DFT results

Task: estimate the r²SCANh result for tausonite (SrTiO3).
Answer: net magnetization 0.00 Bohr magnetons per atom

Q: What does r2SCAN give for SrLaFeMoO6 (No. 4)?
A: The heat of formation is -2.71 eV/atom.